Calculated properties

PBEsol gives wurtzite AlN in P6_3mc (+3% axial strain in the [1-100] direction) an average transverse strain of -0.750 %. PBEsol predicts that A-La2O3 (-1.2% axial strain in the [0001] direction) has an average transverse strain of 0.308 %. PBEsol gives InGaAlP3 in P3m1 (+0.8% uniaxial strain along [0001]) an average transverse strain of -0.180 %. PBEsol gives TiSiC2 in R3m (+2% axial strain in the [1-100] direction) an average transverse strain of -0.461 %. PBEsol gives hexagonal close-packed Ag (+3% axial strain in the [1-100] direction) an average transverse strain of -1.052 %. r2SCAN gives B2NP in P-4m2 (+1.5% axial strain in the [001] direction) an average transverse strain of -0.282 %. r2SCAN predicts that hexagonal diamond Si in P63/mmc (+1.5% uniaxial strain along [11-20]) has an average transverse strain of -0.271 %. PBEsol gives rutile-type RuO2 (+1% axial strain in the [001] direction) an average transverse strain of -0.362 %.